Within r2SCAN, Vac_Ca in tetragonal Al4Ca (I4/mmm, no. 139) (remark: this method missed its lab check on diffusion in compounds; a lower path may exist) is found to have an E_m in the basal plane of 2.95 eV and an activation enthalpy of diffusion perpendicular to c, ΔH_f + ΔH_m, at stoichiometry and 300 °C of 3.59 eV. a 4-layer-thick MoS2 nanosheet with AbA-CaC-BcB-CbC stacking order (sites lettered from the bottom, anions in capitals) was studied in LDA (remark: not checked against measurements), where its VBM relative to the vacuum level above equals -5.373 eV and its E_CBM w.r.t. the vacuum above the top surface equals -4.555 eV. the reaction MoCl5(g) + 5 SiH(CH3)3(g) → Mo(s) + 5 SiCl(CH3)3(g) + 5/2 H2(g) was studied in r²SCAN+rVV10//rev-vdW-DF2 (remark: this method missed its lab check, putting depositions too far uphill), where its electronic energy change of the reaction, ΔE equals -4.60 eV, its reaction free energy at 200 °C with each gas at 1 bar equals -5.26 eV, its reaction free energy at 300 °C with each gas at 1 bar equals -5.38 eV and its reaction free energy at 400 °C with each gas at 1 bar equals -5.51 eV. An O atom (neighbours Zn at 2.00 Å (which has 4 O), In at 2.24 Å (6 O), In at 2.25 Å (6 O), In at 2.26 Å (6 O); 2.58 Å from the defect) at interstitial H (charge 0; as H on metal; nearest metals Zn at 1.8 Å, Zn at 1.9 Å, In at 2.5 Å, Ga at 2.8 Å and Zn at 3.4 Å) in amorphous InGaZnO4 quenched at 3 K/ps was studied in HSE06 on r²SCAN geometries (remark: a learned potential made the glass; the structure isn't a minimum in HSE06; this form is never the stable one in HSE06), where its oxygen-17 isotropic hyperfine coupling (HFC) equals -20.6 MHz, its smallest-magnitude principal value of the ¹⁷O hyperfine tensor equals -4.3 MHz, its intermediate-magnitude ¹⁷O A-tensor principal component equals -4.7 MHz and its ¹⁷O hyperfine coupling A_zz (largest-magnitude principal value) equals -52.7 MHz.